scandium indium aluminum nitride Sc<sub>3</sub>InAl<sub>4</sub>N<sub>8</sub> in R-3m, #166 by revTPSS → calculated band gap 1.4 eV
ZrSiO<sub>4</sub> in I4<sub>1</sub>/amd, #141 by r²SCAN → calculated band gap 5.2 eV; vs experiment: band gap 6.5 eV (body-centred tetragonal, approximate experimental value)
Li<sub>8</sub>GeO<sub>6</sub> in P6<sub>3</sub>cm, #185, -0.5% [1-100] uniaxial strain by HSE06@PBE → calculated band gap 5.4 eV
InGa<sub>3</sub>Se<sub>2</sub>S<sub>2</sub> in P3m1, #156 by optB88-vdW → calculated band gap 0.8 eV
zinc-blende SiGe in F-43m, -1.5% biaxial strain in the (001) plane by r²SCAN → calculated band gap 0.6 eV; vs experiment: Si0.5Ge0.5 (alloy, amorphous): optical gap 1.45 eV (film, hydrogenated a-Si,Ge:H, about 50 at.% Ge, glow discharge, Tauc plot)
Al<sub>2</sub>AsSb in P-4m2, #115, +1% [110] uniaxial strain by PBE → calculated band gap 0.7 eV
niobium titanium oxide Nb<sub>2</sub>TiO<sub>6</sub> in P-3m1, #164 by PBEsol → calculated band gap 0.0 eV
SnGeSe4 in P21/c, +1.6% uniaxial strain along [010] by r²SCAN → calculated band gap 0.0 eV